Computed values

[DFT (PBE)] hexagonal molybdenum ruthenium silicide (MoRuSi) (P-62m): calculated E_g = 0.00 eV